DFT results

* Tl₂PuI₂Br₄ (Immm, #71): HSE06 calculated band gap 1.55 eV
* NaSrAsO₄ (Pnma, #62): r2SCAN calculated band gap 4.40 eV
* Y₂HfSe₅ (Pnma, #62): HSE06 calculated band gap 1.63 eV
* perovskite barium hafnium sulfide: HSE06 calculated band gap 2.06 eV